Simulation summary

An O atom (neighbours Zn at 2.06 Å (which has 5 O), In at 2.10 Å (5 O), In at 2.14 Å (6 O), In at 2.30 Å (7 O)) in amorphous InGaZnO₄ quenched at 270 K/ps (melt-quench model no. 4, without defects, 1 eV smearing, energy calibration from the experimental ZnO peak position) was studied in r²SCAN with a full core hole (remark: such values missed their lab check; a learned potential made the glass), where its O K-edge absorption onset at a cross section of 0.25 Mb equals 531.56 eV, its spectral centroid E_c of the oxygen K-edge absorption in the range 528 to 548 eV equals 538.44 eV, its oxygen K-edge absorption peak energy (1st of 3 peaks) equals 533.3 eV, its position of the 2nd of 3 oxygen K-edge absorption peaks equals 536.0 eV and its photon energy at the 3rd of 3 O K-edge absorption maxima equals 539.8 eV.
MoCl5 adsorbed on a full inhibitor layer of trimethoxy(propyl)silane (bound by Si(nPr)(OMe)3 + H* → SiC5H13O2* + CH4O; 2.8 per nm²) on non-crystalline SiO₂ with 4.1 surface OH groups per square nanometer (surface cell area 1.45 nm², p = 10 Pa) was studied in transition-state theory on r²SCAN+rVV10 (remark: not checked against measurements; one patch of a glass that a learned potential made; the slab has a lower form; with estimated vibrations), where its log10 of the fractional coverage of physisorbed or chemisorbed intact molecules in equilibrium with the gas at 400 °C, not counting reactions equals -9.5.